DFT results

When CsAgCl2 (P4/mmm) is calculated with PW91 (remark: doubtful: it includes the strain energy of another functional's geometry), the energy of mixing from CsCl and AgCl in the Fm-3m structure is 250.9 meV/atom.

When Cs3AgCl4 (Pm-3m) is calculated with PBE+D3(BJ) (remark: doubtful: it includes the strain energy of another functional's geometry), the energy of mixing from CsCl and AgCl in the Fm-3m structure is 162.5 meV/atom.